First-principles data

Within MACE-MPA-0 (machine-learned potential), NbTiV2O8 (Imm2) is found to have a min. optical phonon freq. at Γ (imag. as negative) of -62.55 cm^-1.